Computed values

Compound & Space group & Method & Result \\
\hline
Hf₅ZrFe₆ & Cmmm, no. 65 & r²SCAN & mean net atomic charge of Hf from Bader analysis 1.27 e; mean net atomic charge of Zr from Bader analysis 1.30 e; mean net atomic charge of Fe from Bader analysis -1.27 e \\
AgAl(SO4)2 & C2/m & r²SCAN & mean net atomic charge of Ag from Bader analysis 0.81 e; mean net atomic charge of Al from Bader analysis 2.63 e; mean net atomic charge of S from Bader analysis 4.13 e; mean net atomic charge of O from Bader analysis -1.46 e \\
Hf₂Au₃ & I4/mmm, no. 139 & r²SCAN & mean net atomic charge of Hf from Bader analysis 1.77 e; mean net atomic charge of Au from Bader analysis -1.18 e \\
CoRhF6 & C2 & r2SCAN+U & mean net atomic charge of Co from Bader analysis 1.67 e; mean net atomic charge of Rh from Bader analysis 2.01 e; mean net atomic charge of F from Bader analysis -0.61 e \\
Rh3Pt7 & C2/m & r²SCAN & mean net atomic charge of Rh from Bader analysis 0.27 e; mean net atomic charge of Pt from Bader analysis -0.11 e \\
LaY₃Au₄ & R3̄m, no. 166 & r²SCAN & mean net atomic charge of La from Bader analysis 1.47 e; mean net atomic charge of Y from Bader analysis 1.73 e; mean net atomic charge of Au from Bader analysis -1.67 e \\
Y₂RuSi & P2₁/m, no. 11 & r²SCAN & mean net atomic charge of Y from Bader analysis 1.55 e; mean net atomic charge of Ru from Bader analysis -1.97 e; mean net atomic charge of Si from Bader analysis -1.12 e \\
Ba₂WN₃ & P1̄, no. 2 & r²SCAN & mean net atomic charge of Ba from Bader analysis 1.43 e; mean net atomic charge of W from Bader analysis 1.94 e; mean net atomic charge of N from Bader analysis -1.60 e \\